Calculated properties

C9H7NO4Zn (space group C2/c, No. 15) was studied in r2SCAN+rVV10, where its r.m.s. amplitude of vibration of oxygen parallel to the a axis at 298 K equals 0.116 Å, its r.m.s. amplitude of vibration of oxygen parallel to the b axis at 298 K equals 0.110 Å and its rms thermal displacement of O atoms parallel to c at 298 K equals 0.139 Å.